Crystal, Method, Static k value
wurtzite beryllium telluride, HSEsol, 8